Calculated properties

GGA-PBEsol gives Ca1 Eu1 N2 [C2/m] a Hubbard-I f-to-conduction-band excitation energy of 6.4 eV. GGA-PBEsol predicts that PrBi7Ti6O24 [P1] has a Hubbard-I f-to-conduction-band excitation energy of 5.0 eV.